DFT results

PBEsol+DMFT run on CrFe4Rh (F-43m), Ni substituting for Rh, 1 in 4 finished: highest long-lived on-site d-electron moment in the paramagnetic (PM) phase = 1.323 μ_B, maximum instantaneous local moment of a d shell = 2.595 μ_B
PBEsol+DMFT run on V2Si2O7 (Fd-3m, No. 227) finished: highest long-lived on-site d-electron moment in the paramagnetic (PM) phase = 1.981 μ_B, maximum instantaneous local moment of a d shell = 2.158 μ_B
PBEsol+DMFT run on TiPt8 (I4/mmm), (100) surface, 4.1 Å film finished: highest long-lived on-site d-electron moment in the paramagnetic (PM) phase = 0.088 μ_B, maximum instantaneous local moment of a d shell = 1.528 μ_B, quasiparticle mass enhancement factor m*/m_b = 1.009
PBEsol+DMFT run on Cu2Cr3SbSe8 (R-3m, No. 166), neutral O interstitial, simulation box of 28 atoms finished: highest long-lived on-site d-electron moment in the paramagnetic (PM) phase = 3.190 μ_B, maximum instantaneous local moment of a d shell = 3.423 μ_B
PBEsol+DMFT run on Rb2PdH4(100) slab (I4/mmm, No. 139), film 12.0 angstroms in thickness finished: highest long-lived on-site d-electron moment in the paramagnetic (PM) phase = 0.000 μ_B, maximum instantaneous local moment of a d shell = 0.660 μ_B
PBEsol+DMFT run on WTi2IrO8 (Cmm2, No. 35), F substitutional on O (site 2 of 4), x_F = 6.25% finished: highest long-lived on-site d-electron moment in the paramagnetic (PM) phase = 0.055 μ_B, maximum instantaneous local moment of a d shell = 1.212 μ_B
PBEsol+DMFT run on Mn2AsSb (P-6m2), Bi substituting for Sb, 25% Bi finished: highest long-lived on-site d-electron moment in the paramagnetic (PM) phase = 2.778 μ_B, maximum instantaneous local moment of a d shell = 3.100 μ_B
PBEsol+DMFT run on SrPdF6 (R-3m, No. 166), S substitutional on F, 1 in every 24 substituted finished: highest long-lived on-site d-electron moment in the paramagnetic (PM) phase = 0.789 μ_B, maximum instantaneous local moment of a d shell = 1.221 μ_B
PBEsol+DMFT run on Fe3Si (Fm-3m), Be substituting for Si, 1 in 8 finished: highest long-lived on-site d-electron moment in the paramagnetic (PM) phase = 2.322 μ_B, maximum instantaneous local moment of a d shell = 2.593 μ_B
PBEsol+DMFT run on Ca4Ti4O11 (Pm, No. 6) finished: highest long-lived on-site d-electron moment in the paramagnetic (PM) phase = 0.144 μ_B, maximum instantaneous local moment of a d shell = 1.246 μ_B
PBEsol+DMFT run on Mg3Nb6O11 (P-3m1, No. 164), As substitutional on O (next to 1 Mg and 3 Nb), 1 in every 22 substituted finished: highest long-lived on-site d-electron moment in the paramagnetic (PM) phase = 0.096 μ_B, maximum instantaneous local moment of a d shell = 1.550 μ_B
PBEsol+DMFT run on Ca2PtNiN (P4/mmm, No. 123), neutral Ca-on-Pt antisite defect, simulation box of 30 atoms finished: highest long-lived on-site d-electron moment in the paramagnetic (PM) phase = 0.153 μ_B, maximum instantaneous local moment of a d shell = 0.928 μ_B
PBEsol+DMFT run on VFePt2 (Pmmn), (100) surface, 8.6 Å film finished: highest long-lived on-site d-electron moment in the paramagnetic (PM) phase = 2.510 μ_B, maximum instantaneous local moment of a d shell = 2.758 μ_B
PBEsol+DMFT run on MnGaGe (P4/nmm, No. 129), vanadium substitutional on Ga, 1 in every 8 substituted finished: highest long-lived on-site d-electron moment in the paramagnetic (PM) phase = 2.638 μ_B, maximum instantaneous local moment of a d shell = 3.044 μ_B
PBEsol+DMFT run on Co3Ag (P-6m2), Mg substituting for Ag, 1 in 9 finished: highest long-lived on-site d-electron moment in the paramagnetic (PM) phase = 1.099 μ_B, maximum instantaneous local moment of a d shell = 1.718 μ_B
PBEsol+DMFT run on Zr4FeRu3Co16 (P-43m, No. 215) finished: highest long-lived on-site d-electron moment in the paramagnetic (PM) phase = 2.691 μ_B, maximum instantaneous local moment of a d shell = 2.868 μ_B
PBEsol+DMFT run on Zr2W2C3 (R-3m), Mo substituting for W, 1 in 8 finished: highest long-lived on-site d-electron moment in the paramagnetic (PM) phase = 0.085 μ_B, maximum instantaneous local moment of a d shell = 1.749 μ_B
PBEsol+DMFT run on MnFe2Ni2 (P4/mmm, No. 123), Cr substitutional on Fe (next to 4 Fe, 4 Mn and 4 Ni), x_Cr = 25% finished: highest long-lived on-site d-electron moment in the paramagnetic (PM) phase = 3.247 μ_B, maximum instantaneous local moment of a d shell = 3.468 μ_B
PBEsol+DMFT run on MgLaNi2P2(11-20) slab (P-3m1, No. 164), film 4.0 angstroms in thickness finished: highest long-lived on-site d-electron moment in the paramagnetic (PM) phase = 0.050 μ_B, maximum instantaneous local moment of a d shell = 0.947 μ_B, quasiparticle mass enhancement factor m*/m_b = 1.165
PBEsol+DMFT run on Ti2AgAl3 (R-3m, No. 166), Sn substitutional on Al, 1 in every 12 substituted finished: highest long-lived on-site d-electron moment in the paramagnetic (PM) phase = 0.418 μ_B, maximum instantaneous local moment of a d shell = 1.710 μ_B
PBEsol+DMFT run on VMo2CrN4 (P3m1, No. 156) finished: highest long-lived on-site d-electron moment in the paramagnetic (PM) phase = 0.635 μ_B, maximum instantaneous local moment of a d shell = 1.987 μ_B
PBEsol+DMFT run on Ba3NbFe2O9 (P-3m1, No. 164), neutral Ba-site vacancy (site 1 of 2), simulation box of 30 atoms finished: highest long-lived on-site d-electron moment in the paramagnetic (PM) phase = 4.070 μ_B, maximum instantaneous local moment of a d shell = 4.190 μ_B
PBEsol+DMFT run on Fe5Co3Pd2 (P4/mmm, No. 123) finished: highest long-lived on-site d-electron moment in the paramagnetic (PM) phase = 2.763 μ_B, maximum instantaneous local moment of a d shell = 2.907 μ_B
PBEsol+DMFT run on alpha-Sr2VO4 (I4/mmm, No. 139) finished: highest long-lived on-site d-electron moment in the paramagnetic (PM) phase = 0.681 μ_B, maximum instantaneous local moment of a d shell = 1.574 μ_B